Calculated properties

[HSE06 on r2SCAN geometries] amorphous GaZnO_x (Ga/Zn = 1/2), Zn atom (bonded to 4 O; 3.59 Å from the defect) at an O vacancy holding one H (charge -1; as H on metal; the missing O was bonded to 1 Ga and 2 Zn; nearest metals Zn at 1.5 Å, Ga at 1.6 Å, Zn at 1.9 Å, Ga at 3.2 Å and Zn at 3.2 Å) (remark: such values missed their lab check; a learned potential made the glass; metals trap two of the electrons, and in HSE06 such forms are almost never as stable as charge +1): quadrupole coupling C_Q of ⁶⁷Zn = 24.2 MHz
[LAK on r2SCAN geometries] amorphous phase of In-Ga-Zn-O with 1:1:2 cation stoichiometry, Zn atom (bonded to 4 O and 1 H; to 4 O without the defect; 2.18 Å from the defect) at interstitial H (charge -1; as H on metal; nearest metals Ga at 1.7 Å, Zn at 2.2 Å, In at 2.2 Å, Zn at 2.8 Å and In at 3.1 Å) (remark: such values missed their lab check; a learned potential made the glass; usually not the lowest form at this charge): quadrupole coupling C_Q of ⁶⁷Zn = 12.7 MHz
[LAK on r2SCAN geometries] amorphous phase of In-Ga-Zn-O with 1:3:2 cation stoichiometry, Zn atom (bonded to 5 O; 3.84 Å from the defect) at an O vacancy holding one H (charge +1; as H on metal; the missing O was bonded to 2 Ga and 2 Zn; nearest metals Zn at 1.7 Å, Ga at 1.9 Å, Ga at 2.3 Å, Zn at 2.4 Å and Ga at 3.4 Å) (remark: such values missed their lab check; a learned potential made the glass): quadrupole coupling C_Q of ⁶⁷Zn = -9.2 MHz
[LAK on r2SCAN geometries] amorphous InZnO_x (In/Zn = 1/5), Zn atom (bonded to 5 O; 3.87 Å from the defect) at an O vacancy (charge 0; the missing O was bonded to 4 Zn; nearest metals Zn at 1.6 Å, Zn at 1.7 Å, Zn at 1.8 Å, Zn at 2.0 Å and Zn at 3.4 Å) (remark: such values missed their lab check; a learned potential made the glass): quadrupole coupling C_Q of ⁶⁷Zn = 12.0 MHz
[DFT-r2SCAN] amorphous InZnO_x (In/Zn = 1/2), Zn atom (neighbours O at 1.88, 1.92, 2.03 and 2.06 Å; nearest metal Zn at 2.82 Å; 2.57 Å from the defect) at interstitial H (charge +1; as a hydroxyl; nearest metals Zn at 2.3 Å, Zn at 2.4 Å, In at 2.5 Å, Zn at 2.5 Å and Zn at 2.6 Å) (remark: such values missed their lab check; a learned potential made the glass): quadrupole coupling C_Q of ⁶⁷Zn = -28.0 MHz, field-gradient asymmetry η = 0.28
[LAK on r2SCAN geometries] amorphous GaZnO_x (Ga/Zn = 1/5), Zn atom (bonded to 4 O; 3.57 Å from the defect) at interstitial H (charge +1; as a hydroxyl; nearest metals Zn at 2.3 Å, Zn at 2.5 Å, Zn at 2.5 Å, Zn at 2.6 Å and Zn at 2.7 Å) (remark: such values missed their lab check; a learned potential made the glass): quadrupole coupling C_Q of ⁶⁷Zn = 15.8 MHz
[LAK on r2SCAN geometries] amorphous In-Ga-Zn oxide (In:Ga:Zn = 1:2:1), Zn atom (bonded to 4 O; 2.75 Å from the defect) at an O vacancy with one H 3.5 Å away (charge -1; as H on metal; the missing O was bonded to 1 In and 2 Ga; the metals nearest to the vacant site are In at 1.5 Å, Ga at 1.7 Å, In at 2.6 Å, Ga at 2.9 Å and Ga at 3.2 Å) (remark: such values missed their lab check; a learned potential made the glass; metals trap two of the electrons, and in HSE06 such forms are almost never as stable as charge +1): quadrupole coupling C_Q of ⁶⁷Zn = 24.9 MHz
[LAK on r2SCAN geometries] amorphous GaZnO_x (Ga/Zn = 5/1), Zn atom (bonded to 4 O; to 5 O without the defect; 3.56 Å from the defect) at an O vacancy holding one H (charge -1; as H on metal; the missing O was bonded to 3 Ga; nearest metals Ga at 1.8 Å, Ga at 1.8 Å, Ga at 1.9 Å, Zn at 3.6 Å and Ga at 3.6 Å) (remark: such values missed their lab check; a learned potential made the glass; metals trap two of the electrons; the sign means little, as η is near 1): quadrupole coupling C_Q of ⁶⁷Zn = -22.6 MHz
[LAK on r2SCAN geometries] amorphous Ga-Zn oxide (Ga:Zn = 1:1), Zn atom (bonded to 4 O at 1.88 to 2.11 Å), defect-free, quenched sample 5 (remark: such values missed their lab check; a learned potential made the glass): quadrupole coupling C_Q of ⁶⁷Zn = 22.5 MHz
[DFT-r2SCAN] amorphous InZnO_x (In/Zn = 1/1), Zn atom (bonded to 4 O; 3.27 Å from the defect) at an O vacancy holding one H (charge +1; as H on metal; the missing O was bonded to 3 In; nearest metals In at 1.9 Å, In at 2.3 Å, In at 2.6 Å, Zn at 3.3 Å and Zn at 3.3 Å) (remark: such values missed their lab check; a learned potential made the glass; includes a lasting rearrangement of the glass): quadrupole coupling C_Q of ⁶⁷Zn = 29.9 MHz, field-gradient asymmetry η = 0.57
[DFT-r2SCAN] amorphous phase of In-Ga-Zn-O with 1:3:6 cation stoichiometry, Zn atom (bonded to 5 O; 3.27 Å from the defect) at interstitial H (charge +1; as a hydroxyl; nearest metals Ga at 2.4 Å, Zn at 2.6 Å, Zn at 2.6 Å, Ga at 2.8 Å and Zn at 3.1 Å) (remark: such values missed their lab check; a learned potential made the glass): quadrupole coupling C_Q of ⁶⁷Zn = 11.3 MHz, field-gradient asymmetry η = 0.55
[LAK on r2SCAN geometries] amorphous phase of In-Ga-Zn-O with 2:1:1 cation stoichiometry, Zn atom (bonded to 4 O; 2.63 Å from the defect) at interstitial H (charge -1; as a hydroxyl; nearest metals Zn at 2.6 Å, Ga at 2.7 Å, In at 2.7 Å, In at 2.7 Å and Zn at 3.1 Å) (remark: such values missed their lab check; a learned potential made the glass; it may ionize in a larger cell; metals trap two of the electrons, and in HSE06 such forms are almost never as stable as charge +1): quadrupole coupling C_Q of ⁶⁷Zn = 13.0 MHz
[LAK on r2SCAN geometries] amorphous phase of In-Ga-Zn-O with 2:1:3 cation stoichiometry, Zn atom (bonded to 5 O; 2.71 Å from the defect) at interstitial H (charge +1; as a hydroxyl; nearest metals In at 2.5 Å, In at 2.6 Å, Ga at 2.6 Å, Zn at 2.7 Å and In at 2.7 Å) (remark: such values missed their lab check; a learned potential made the glass): quadrupole coupling C_Q of ⁶⁷Zn = -22.2 MHz
[DFT-r2SCAN] amorphous In-Ga-Zn oxide (In:Ga:Zn = 1:1:4), Zn atom (with a share of the trapped electrons; neighbours O at 2.00, 2.07, 2.14 and 2.25 Å; nearest metal In at 2.65 Å; 2.74 Å from the defect) at interstitial H (charge -1; as a hydroxyl; nearest metals Ga at 2.4 Å, Ga at 2.6 Å, Ga at 2.6 Å, Zn at 2.7 Å and Zn at 2.8 Å) (remark: such values missed their lab check; a learned potential made the glass; it may ionize in a larger cell; metals trap two of the electrons, and in HSE06 such forms are almost never as stable as charge +1; includes a lasting rearrangement of the glass): quadrupole coupling C_Q of ⁶⁷Zn = -11.4 MHz, field-gradient asymmetry η = 0.67
[r2SCAN with semicore states] amorphous Ga-Zn oxide (Ga:Zn = 2:1), Zn atom (bonded to 4 O at 1.89 to 1.99 Å), defect-free, quenched sample 4 (remark: such values missed their lab check; a learned potential made the glass): quadrupole coupling C_Q of ⁶⁷Zn = 19.4 MHz
[DFT-r2SCAN] amorphous InZnO_x (In/Zn = 1/3), Zn atom (bonded to 4 O; 2.80 Å from the defect) at an O vacancy holding one H (charge -1; as H on metal; the missing O was bonded to 1 In and 3 Zn; nearest metals Zn at 1.3 Å, In at 2.0 Å, Zn at 2.1 Å, Zn at 2.3 Å and Zn at 3.1 Å) (remark: such values missed their lab check; a learned potential made the glass; it may ionize in a larger cell; metals trap two of the electrons, and in HSE06 such forms are almost never as stable as charge +1): quadrupole coupling C_Q of ⁶⁷Zn = 30.6 MHz, field-gradient asymmetry η = 0.24